Calculated properties

| Crystal | Space group | System | Method | Result |
|---|---|---|---|---|
| WVTi2Si8 | C222 | ε_biax = -3% in the (001) plane | PBE | density of states within about 0.4 eV of the Fermi energy 0.363 states/eV per atom; E_strained − E_unstrained 34.37 meV per atom; mean in-plane stress (negative in compression) -13.97 GPa |
| TeSe | I4/mmm | - | BLYP | density of states within about 0.4 eV of the Fermi energy 0.576 states/eV per atom |
| Al9Pt2 | P21/c | - | PBEsol | density of states within about 0.4 eV of the Fermi energy 0.272 states/eV per atom |
| Ti2NbHfO8 | Pmmm | -3.6% (001) biaxial strain, out-of-plane dimension fixed | PBEsol | density of states within about 0.4 eV of the Fermi energy 0.352 states/eV per atom; E_strained − E_unstrained 64.84 meV per atom; mean in-plane stress (negative in compression) -27.60 GPa |